DFT results

[GGA-PBEsol] Rb3KI8 (Cm): ΘD (elastic) = 82.41 K
[DFT-LDA] Li3CuCl4 (R3m): ΘD (elastic) = 214.3 K